Simulation summary

Ge(100)-(2×1), with one H on each dimer atom, O atom (in C4H10AlO; bonded to C and Al) of the adsorbed product of the step Ge-H* + AlMe2(OiPr) → Ge-AlMe(OiPr)* + CH4, coverage 0.78 per nm² / PBEsol ΔSCF on r²SCAN+rVV10 geometries (remark: its lab check passed, but had no case like this; the product may have lower forms) / O 1s core-level binding energy (CLBE, from the surface's pre-adsorption vacuum level, aligned to one measured peak) 535.87 eV
bare Pt(111), O atom (in O2; bonded to O, and to Pt of the surface) of reacted O3 (split into O2 (on Pt) and O (on Pt)), coverage 0.94 per nm² / r²SCAN ΔSCF on r²SCAN+rVV10 geometries (remark: other products may be lower) / O 1s BE (vs. EF, one-point calibration to experiment) 530.56 eV
HfO₂(1̄11) (monoclinic, hydroxylated, 2.3 terminal OH nm⁻² + 2.3 bridging OH nm⁻²), O atom (in MoO2; bonded to Mo) of the adsorbed product of the step O-H* + O-MoO2Cl* → (O)2MoO2* + HCl (earlier: MoO2Cl2 binds at O-H and loses Cl as HCl), at a coverage of 0.76/nm² / PBEsol ΔSCF on r²SCAN+rVV10 geometries (remark: its lab check passed, but had no case like this; the product may have lower forms) / O 1s core-level binding energy (CLBE, from the surface's pre-adsorption vacuum level, aligned to one measured peak) 535.39 eV / O 1s relative binding energy (substrate line set to zero) 0.04 eV
(101) facet of SiO₂ in the α-cristobalite phase capped with 4.9 OCH₃ per nm², surface O atom (bonded to 2 Si, and to Hf of the adsorbate; 2.2 Å below the adsorbate-free surface's top heavy atom) beside intact adsorbed HfCl4, at a coverage of 0.61/nm² / PBEsol ΔSCF on r²SCAN+rVV10 geometries (remark: its lab check passed, but had no case like this) / O 1s core-level binding energy (CLBE, from the surface's pre-adsorption vacuum level, aligned to one measured peak) 537.67 eV / O 1s relative binding energy (substrate line set to zero) 0.80 eV
bare θ-TaN(0001), ending in Ta, O atom (in C5HF6O2; bonded to C, and to 3 Ta of the surface; one of 2 alike) of reacted hexafluoroacetylacetone (enol) (split into C5HF6O2 (on Ta) and H (on Ta)), coverage 1.12 per nm² / RPBE ΔSCF on r²SCAN+rVV10 geometries (remark: its lab check passed, but had no case like this; the surface is metastable, as it has a lower form; other products may be lower) / O 1s BE (vs. EF, one-point calibration to experiment) 532.57 eV
bare wurtzite ZnO(101̄0) surface, surface O atom (bonded to 3 Zn, and to Al of the adsorbate; 0.8 Å below the adsorbate-free surface's top heavy atom) beside the adsorbed product of the step AlMe2* → AlMe* + Me* (earlier: AlMe3 monomer dissociates at its bond to Me), at a coverage of 0.75/nm² / r²SCAN ΔSCF on r²SCAN+rVV10 geometries (remark: its lab check passed, but had no case like this; the product may have lower forms) / O 1s core-level binding energy (CLBE, from the surface's pre-adsorption vacuum level, aligned to one measured peak) 536.09 eV / O 1s relative binding energy (substrate line set to zero) 0.62 eV / O 1s XPS shift due to initial-state effects, measured from the substrate's own peak 0.35 eV / O 1s core-level shift from the substrate line (final-state part only) 0.27 eV
AlN(0001) with 75% OH and 25% H₂O on the top-layer Al sites, surface O atom (bonded to H and Al, and to Al of the adsorbate; level with the adsorbate-free surface's top heavy atom; one of 3 alike) beside intact adsorbed AlCl3, at a coverage of 1.00/nm² / PBEsol ΔSCF on r²SCAN+rVV10 geometries (remark: its lab check passed, but had no case like this; the slab has an unscreened polarization field; the surface is metastable, as it has a lower form; the slab's own field lowers the top's lines by roughly 0.55 eV against the substrate's; a bond of the surface opens) / O 1s core-level binding energy (CLBE, from the surface's pre-adsorption vacuum level, aligned to one measured peak) 536.86 eV